Simulation summary

r²SCAN+rVV10 predicts that the reaction Ga-O + H2 → Ga-H + H-O of one molecule with one Ga-O bond in amorphous phase of InGaZnO4 (at one 2.11 Å bond picked as typical, with the attacked Ga bonded to 5 O, and the leaving O to 1 Zn, 2 In and 1 Ga at angles of 98°, 110° and 139° to the bond) (remark: a learned potential made the glass) has a zero-point vibrational energy correction for the pre-reactive complex with respect to the separated molecule and glass of 0.13 eV. r²SCAN+rVV10 predicts that the reaction [C4H9O3P]H* + Ru(EtCp)(dmpd) → [C4H9O3P]Ru(EtCp)* + Hdmpd (Ru(EtCp)(dmpd) = (2,4-dimethylpentadienyl)(ethylcyclopentadienyl)ruthenium) at a full inhibitor layer of butylphosphonic acid (bound by BuPO3H2 + OH* → PC4H10O3* + H2O; 3.4 per nm²), less one molecule per cell, on amorphous SiO2 with 4.1 OH per nm² (1.45 nm² cell) (remark: not checked against measurements; one patch of a glass that a learned potential made; the slab has a lower form) has an adsorbed-product state energy with respect to the isolated reactants of -1.12 eV and a ΔE, separated reactants → separated products of 0.80 eV.